First-principles data

## Al3AsNP [Imm2, No. 44], -1% biaxial strain in the (001) plane
PBEsol on HSE06 bands+SOC results
remark: doubtful
electron mobility μe normal to the strain plane at 300 K: 1324 cm2/V·s